First-principles data

amorphous SiO$_2$ with 4.1 OH per 100 Å² of surface, MoCl5 adsorbed on a full inhibitor layer of CF3COOH (bound by CF3COOH + OH* → C2O2F3* + H2O; 3.4 per nm²), less one molecule per cell,, 1.45 nm² surface unit cell by HSE06-D3(BJ)//r²SCAN+rVV10 (remark: not checked against measurements; one patch of a glass that a learned potential made; the slab has a lower form) -> molecular adsorption energy (negative if bound) -0.78 eV
β-Si$_3$N$_4$(0001) surface with 6.0 NH$_2$/nm² and 6.0 NH/nm², reaction N-AlMe(OiPr)* + NH3 → N-Al(NH2)(OiPr)* + CH4 (co-reactant's ligand exchange; following N-H* + AlMe2(OiPr) → N-AlMe(OiPr)* + CH4; the grafted Al is bonded to one N and two NH2 of the surface), surface cell area 1.50 nm² by RPBE//r²SCAN+rVV10 (remark: r2SCAN+rVV10 missed its lab check on barriers; a lower path may exist) -> activation barrier (from the adsorbed state) 0.82 eV, transition-state energy (relative to the separated reactants) 0.76 eV, reverse barrier (from an intermediate) 1.69 eV, overall barrier (largest rise from any state to a later one, desorption included) 1.22 eV
W (tungsten) (Im-3m, cubic), Ga on W's site at the 1/2⟨111⟩ screw dislocation, slip vector 1/2⟨111⟩, line sense along ⟨111⟩, one defect per 8.2 Å of dislocation length by RPBE on PBEsol geometries (remark: the same calculation in r2SCAN missed its lab check) -> binding energy to the dislocation (positive if they attract) 0.72 eV
amorphous In$_2$O$_3$ (a-In$_2$O$_3$), O atom (bonded to 4 In; 3.22 Å from the defect) at interstitial H (charge -1; as H on metal; nearest metals In at 1.8 Å, In at 2.0 Å, In at 2.8 Å, In at 3.2 Å and In at 3.3 Å) by r2SCAN meta-GGA (remark: such values missed their lab check; a learned potential made the glass; usually not the lowest form at this charge) -> quadrupole coupling C_Q of ¹⁷O 1.78 MHz, field-gradient asymmetry η 0.78